Simulation summary

Al3Sc [Pm-3m], Fe on Al's site at the superlattice intrinsic stacking fault on (111), with a shift of 1/3[-1-12] by r2SCAN => magnetic moment of the iron atom on the lattice site closest to the fault 2.42 μ_B, magnetic moment of the iron atom at a site remote from the fault plane 2.51 μ_B
gas-phase dissociative electron attachment e⁻ + AcOnBu → CH3CH2CH2CHOC(O)CH3⁻ + H, parent molecule: butyl acetate by r2SCAN-D4//ωB97X-D3(BJ) (remark: not checked against measurements) => minimum energy thermochemically required for the reaction at 0 K 3.52 eV
amorphous phase of In-Ga-Zn-O with 1:1:2 cation stoichiometry, Ga atom (bonded to 4 O; 3.59 Å from the defect) at an O vacancy holding one H (charge -1; as H on metal; the missing O was bonded to 1 In and 2 Zn; nearest metals Zn at 1.9 Å, Zn at 2.3 Å, Zn at 2.9 Å, In at 2.9 Å and Zn at 3.3 Å) by r2SCAN (remark: such values missed their lab check; a learned potential made the glass; it may ionize in a larger cell; metals trap two of the electrons, and in HSE06 such forms are almost never as stable as charge +1; includes a lasting rearrangement of the glass) => NQCC C_Q for Ga-71 -12.2 MHz, EFG asymmetry parameter η 0.73
Mo(110), with half a layer of O in threefold hollows (2×1), reaction SiMe3(NMe2) → SiMe3* + NMe2* (dissociative adsorption), 1.12 nm² cell by RPBE//r2SCAN+rVV10 (remark: r2SCAN+rVV10 missed its lab check on barriers) => transition-state energy relative to the adsorbed state 0.93 eV, transition-state energy relative to the separated reactants 1.84 eV, activation energy of the reverse reaction 1.34 eV, ΔE‡_overall, largest rise from any state to a subsequent one 1.84 eV
the reaction Ti(N(CH3)2)(NH3)* → Ti(NH3)* + N(CH3)2* on N/Ti-terminated TiN(100) by r2SCAN+rVV10//rev-vdW-DF2 (remark: this method puts whole depositions too far uphill) => ΔE of reaction with adsorbates at infinite separation 1.41 eV
Ir3Si [I4/mcm], r2SCAN structure by r2SCAN + Boltzmann transport with a constant mean free path (remark: not checked against measurements) => orbital magnetoresistance with the field perpendicular to the current (three-axis average, field × mean free path = 100 T nm) 1.9 %, orbital magnetoresistance with the field perpendicular to the current (three-axis average, field × mean free path = 1000 T nm) 46 %, orbital contribution to the longitudinal magnetoresistance at Bλ = 100 T nm, averaged over x, y and z 0.74 %, orbital contribution to the longitudinal magnetoresistance at Bλ = 1000 T nm, averaged over x, y and z 17 %
the 180° domain wall on (010) in polar orthorhombic (Pca21) Hf0.929La0.036Ta0.036O2, with the tetragonal pattern reversed and the polar layers in register, which is locally Pbca, one random arrangement of 168 sites by r2SCAN+rVV10 => mean Hf bond length inside a domain 2.148 Å, mean La bond length inside a domain 2.383 Å, mean Ta bond length inside a domain 2.069 Å, l_av(Hf), domain wall 2.144 Å
the gas-phase ligand exchange WCl5 + Zn(C2H5)2 → W(C2H5)Cl4 + Zn(C2H5)Cl by transition-state theory with Eckart tunneling on PW6B95-D3(BJ)//ωB97X-D3(BJ) (remark: not checked against measurements; overstated, as the saddle lies below the reactants; strong spin-orbit coupling is left out) => log10 of the high-pressure-limit rate constant (cm³ molecule⁻¹ s⁻¹) at 100 °C -12.4, log10 of the high-pressure-limit rate constant (cm³ molecule⁻¹ s⁻¹) at 200 °C -13.1, log10 of the high-pressure-limit rate constant (cm³ molecule⁻¹ s⁻¹) at 300 °C -13.6, log10 of the high-pressure-limit rate constant (cm³ molecule⁻¹ s⁻¹) at 400 °C -13.9
CH2CHCHCH2O* + O* → CH2CHCHCHO* + OH* on Rh(211) by non-spin-polarized r2SCAN+rVV10//rev-vdW-DF2 (remark: the same calculation in rev-vdW-DF2 missed its lab check; these minima needn't be the lowest) => ΔE‡_fwd relative to the local minimum adjoining the TS on the reactant side 0.817 eV, barrier of the reverse reaction from the nearest minimum on the product side of the transition state 1.123 eV
the gas-phase reaction SiHMe3 + HF → SiMe3F + H2 by transition-state theory on ωB97M(2)//PBE0-D3(BJ) (remark: not checked against measurements; the barrier from the reactants' complex may be much higher) => decadic logarithm of the rate per molecule (s⁻¹) at T = 200 °C with 100 Pa of the co-reactant -10.2, decadic logarithm of the rate per molecule (s⁻¹) at T = 300 °C with 100 Pa of the co-reactant -7.9, decadic logarithm of the rate per molecule (s⁻¹) at T = 400 °C with 100 Pa of the co-reactant -6.2
an isolated pair of neutral Se and Ag atoms, lowest electronic state found, head-on collision, by centre-of-mass energy by scalar-relativistic MP2 (remark: not checked against measurements) => r_min(E = 1 eV) 1.843 Å, r_min(E = 3 eV) 1.751 Å, r_min(E = 10 eV) 1.580 Å, r_min(E = 30 eV) 1.370 Å, r_min(E = 100 eV) 1.118 Å, r_min(E = 300 eV) 0.893 Å
the gas-phase dissociative electron attachment e⁻ + Al(OAc)2 → Al(OAc) + OAc⁻ by B2GP-PLYP-D3(BJ)//ωB97X-D3(BJ) (remark: not checked against measurements) => minimum energy thermochemically required for the reaction at 0 K 0.70 eV
aqueous-phase scission of the Si-O linkage by OH⁻ in the Si(CH3)2(OH)-OSiH3 cluster representing an organosilicate low-κ dielectric, 3 further explicit waters, etchant at 1 mol/L, associative path by B3LYP-D4/C-PCM (remark: this method missed its lab check) => ΔG at 25 °C from the lower to the upper of the two points defining the ωB97M-V barrier 75.9 kJ mol⁻¹
the reaction Co(CH2CHCH)* → Co* + CH2CHCH* on Al/Co-terminated CoAl(110) by RPBE//rev-vdW-DF2 (remark: the program warned about an electronic state) => activation energy from the adsorbed reactant 0.33 eV
SiO on Ru(10-11) by optB88-vdW//rev-vdW-DF2 (remark: the same calculation in rev-vdW-DF2 missed its lab check on binding energies) => harmonic-oscillator adsorption free energy at 10 Pa, 200 °C -2.10 eV, harmonic-oscillator adsorption free energy at 10 Pa, 300 °C -1.84 eV, harmonic-oscillator adsorption free energy at 10 Pa, 400 °C -1.59 eV
gas-phase reaction Cr(iPr-amd)3 → Cr(iPr-amd)2 + iPr-amd, iPr-amd: N,N'-diisopropylacetamidinato by a collision-limit estimate on r2SCAN-D4//PBE0-D3(BJ) (remark: not checked against measurements) => maximum possible log10 k∞ at 200 °C, k∞ in s⁻¹ -11.2, maximum possible log10 k∞ at 300 °C, k∞ in s⁻¹ -5.3, maximum possible log10 k∞ at 400 °C, k∞ in s⁻¹ -1.1
SrAu3Ge [P4/nmm], r2SCAN structure by PBEsol => ρ₀λ product along a (constant mean free path approximation) 15.4 ×10⁻¹⁶ Ω m², ρ₀λ product along c (constant mean free path approximation) 11.6 ×10⁻¹⁶ Ω m², product of bulk resistivity and electron mean free path ρ_0λ (constant λ, conductivity averaged over directions) 13.9 ×10⁻¹⁶ Ω m²
amorphous ternary oxide containing indium and zinc in a mole ratio of 1 to 1, O atom (of a hydroxyl; neighbours Zn at 2.06 Å (which has 4 O), In at 2.28 Å (6 O), In at 2.29 Å (6 O); H at 0.972 Å; 0.97 Å from the defect) at interstitial H (charge +1; as a hydroxyl; nearest metals Zn at 2.5 Å, In at 2.6 Å, In at 2.6 Å, Zn at 2.6 Å and Zn at 2.9 Å) by r2SCAN with a full core hole (remark: such values missed their lab check; a learned potential made the glass; includes a lasting rearrangement of the glass) => shift in the O K-edge absorption threshold with respect to the same atom without the defect 1.88 eV, O K-edge XAS centroid shift vs. the same atom in the defect-free structure 0.76 eV
non-crystalline Si3N4 with 4.3 surface NH2 and 4.3 surface NH per square nanometer, reaction [C5HF6O2]* + Mo(CO)6 → [C5HF6O2]Mo(CO)5* + CO at a full inhibitor layer of hexafluoroacetylacetone (enol) (bound by Hhfac + NH2* → C5HO2F6* + NH3; 1.7 per nm²), 1.16 nm² cell, gas at 10 Pa by transition-state theory on r2SCAN+rVV10 (remark: not checked against measurements; its edge-sharing tetrahedra may be unusually reactive; one patch of a glass that a learned potential made; the slab has a lower form; with estimated vibrations) => log₁₀ of the net reaction rate per surface site (s⁻¹) at 150 °C, side reactions ignored -14.3, log₁₀ of the net reaction rate per surface site (s⁻¹) at 250 °C, side reactions ignored -11.7, log₁₀ of the net reaction rate per surface site (s⁻¹) at 350 °C, side reactions ignored -9.8
the aqueous cleavage of the Ge-Si bond of Ge(OH)3-SiH3 (a cluster model of SiGe) by HF, 3 further explicit waters, etchant at 1 mol/L, an alternative to the lowest path found, associative path by LC-ωPBE-D3(BJ)/SMD//B3LYP-D4 (remark: this method missed its lab check; ωB97M-V's barriers for Ge and SiGe are far above those from measured etch rates) => Δ‡G at 25 °C (greatest increase from the reactants or any preceding local minimum) 184.4 kJ mol⁻¹
the gas-phase reaction Ga(nPr)3 → Ga(nPr)2 + nPr by CCSD(T)//PBE0-D3(BJ) (remark: not checked against measurements) => bond-breaking enthalpy at 298 K 306.1 kJ mol⁻¹
reaction Si2H6* → SiH3SiH2* + H* on Si-terminated ZrSi2(021) (axes c < a < b) by harmonic transition-state theory on RPBE//rev-vdW-DF2 (remark: a pose with a barely broken bond is lower; the reactant is unbound in this method, so this means little) => log10 k_fwd (s⁻¹) at 200 °C 12.1, log10 k_fwd (s⁻¹) at 300 °C 12.2, log10 k_fwd (s⁻¹) at 400 °C 12.2
amorphous phase of In-Ga-Zn-O with 1:4:1 cation stoichiometry, O atom (bonded to 2 Ga and 1 Zn; 2.77 Å from the defect) at an O vacancy (charge 0; the missing O was bonded to 1 In and 2 Ga; nearest metals In at 1.1 Å, Ga at 1.5 Å, Ga at 3.2 Å, Ga at 3.3 Å and Ga at 3.4 Å) by HSE06 on r2SCAN geometries (remark: such values missed their lab check; a learned potential made the glass; includes a lasting rearrangement of the glass) => ¹⁷O quadrupole coupling constant (C_Q) 6.17 MHz
CF4 adsorbed on α-quartz SiO2(0001) with 9.7 geminal silanols per nm², coverage 0.70 per nm², intact by r2SCAN+rVV10 => substrate deformation energy E_def,sub 0.00 eV, E_def(adsorbate) 0.00 eV, E_int between the deformed adsorbate and surface -0.24 eV, E_ads,nl (nonlocal dispersion part of the adsorption energy) -0.15 eV, change in zero-point energy upon adsorption 0.01 eV, maximum adsorbate vibrational wavenumber (harmonic approximation) 1247 cm⁻¹